Calculations on Al4CuNi (#156) with r2SCAN meta-GGA yield a near-Fermi-level density of states (DOS, window half-width ≈ 0.2 eV) of 0.313 states/eV per atom.

Calculations on C2Ti3 (#164) with HSEsol+SOC yield a near-Fermi-level density of states (DOS, window half-width ≈ 0.2 eV) of 0.484 states/eV per atom.

With TM, we obtain for Lu2Mn2O3Se2 (#139) (keeping the Lu2Fe2O3Se2 lattice) a near-Fermi-level density of states (DOS, window half-width ≈ 0.2 eV) of 0.229 states/eV per atom, an electron spin polarization in an energy window around E_F of -24.53 % and a largest local magnetic moment (spin contribution) of 3.267 μB.

Calculations on AlCo2Sn2 (#164) ((10-10) in-plane biaxial strain of -1%) with HSE06 hybrid DFT yield a near-Fermi-level density of states (DOS, window half-width ≈ 0.2 eV) of 0.245 states/eV per atom, an elastic strain energy of 2.596 meV per atom and an average in-plane stress (tensile positive) of -2.601 GPa.

Calculations on F6KRe (#225) with DFT (PBEsol) (remark: doubtful: the average over energy may be far from the value at the Fermi level itself, and can even change the other way) yield a near-Fermi-level density of states (DOS, window half-width ≈ 0.2 eV) of 1.020 states/eV per atom.

Calculations on La2CuIrAs2O2 (P-4m2) with BLYP yield a near-Fermi-level density of states (DOS, window half-width ≈ 0.2 eV) of 0.429 states/eV per atom.

With r2SCAN meta-GGA, we obtain for B3Co2 (#194) (keeping the Ru2B3 lattice) a near-Fermi-level density of states (DOS, window half-width ≈ 0.2 eV) of 0.741 states/eV per atom.

Calculations on RbSbV2O6 (I-42m) (at 3 GPa) with r2SCAN meta-GGA yield a near-Fermi-level density of states (DOS, window half-width ≈ 0.2 eV) of 0.342 states/eV per atom, an electron spin polarization in an energy window around E_F of 100 % and a largest local magnetic moment (spin contribution) of 1.092 μB.

With BLYP, we obtain for BiGa2Sr2 (#65) (keeping the Sr2Sn2Bi lattice) a near-Fermi-level density of states (DOS, window half-width ≈ 0.2 eV) of 0.663 states/eV per atom.

Calculations on TiNiGe (P-62m) with optPBE-vdW yield a near-Fermi-level density of states (DOS, window half-width ≈ 0.2 eV) of 0.686 states/eV per atom.

With HSE06 hybrid DFT, we obtain for CoPt2W (#63) (pressure: 6 GPa) a near-Fermi-level density of states (DOS, window half-width ≈ 0.2 eV) of 0.406 states/eV per atom, an electron spin polarization in an energy window around E_F of -7.05 % and a largest local magnetic moment (spin contribution) of 2.267 μB.

With r2SCAN+SOC, we obtain for AsCNb3 (#63) (keeping the V3CAs lattice) a near-Fermi-level density of states (DOS, window half-width ≈ 0.2 eV) of 0.413 states/eV per atom.